{"compound": "gas-phase ion-pair formation e⁻ + InBr3(SMe2) → InBr3⁻ + Me2S⁺ + e⁻", "method": "PBE0-D3(BJ)//ωB97X-D3(BJ)", "remark": "not checked against measurements", "reaction threshold energy from thermochemistry at 0 K [eV]": 7.12}
{"compound": "gas-phase dissociative ionization e⁻ + MoO2(OEt) → MoO2 + OEt⁺ (rearranged) + 2 e⁻", "method": "PBE0-D3(BJ)//ωB97X-D3(BJ)", "remark": "not checked against measurements", "reaction threshold energy from thermochemistry at 0 K [eV]": 10.71}
{"compound": "electron-impact ion-pair formation from gas-phase Al(CF₃)Cl yielding AlCl⁺ and CF₃⁻", "method": "B2GP-PLYP-D3(BJ)//ωB97X-D3(BJ)", "remark": "not checked against measurements", "reaction threshold energy from thermochemistry at 0 K [eV]": 8.73}
{"compound": "C₂F₃⁻ + H dissociation channel of electron attachment to an isolated C₂HF₃ molecule", "system": "parent molecule: trifluoroethylene", "method": "B2GP-PLYP-D3(BJ)//ωB97X-D3(BJ)", "remark": "not checked against measurements", "reaction threshold energy from thermochemistry at 0 K [eV]": 2.66}
{"compound": "the gas-phase dissociative ionization e⁻ + GeMeF → GeF + CH3⁺ + 2 e⁻", "method": "ωB97M-V//ωB97X-D3(BJ)", "remark": "not checked against measurements", "reaction threshold energy from thermochemistry at 0 K [eV]": 12.52}
{"compound": "Rh(OAc)₂⁻ formation through loss of neutral NH₂ in DEA to gaseous Rh(NH₂)(OAc)₂", "method": "ωB97M-V//ωB97X-D3(BJ)", "remark": "not checked against measurements", "reaction threshold energy from thermochemistry at 0 K [eV]": 0.04}
{"compound": "electron-attachment-induced cleavage of vapor-phase IrF₂(NH₂) into neutral IrF(NH₂) and the atomic fluorine anion", "method": "PBE0-D3(BJ)//ωB97X-D3(BJ)", "remark": "not checked against measurements; a ground state's spin is unsure", "reaction threshold energy from thermochemistry at 0 K [eV]": 0.55}
{"compound": "gas-phase SiH₃⁺ formation via e⁻ + SiH(SiH₃)₂ → SiH₃SiH + SiH₃⁺ + 2e⁻", "method": "PBE0-D3(BJ)//ωB97X-D3(BJ)", "remark": "not checked against measurements", "reaction threshold energy from thermochemistry at 0 K [eV]": 10.96}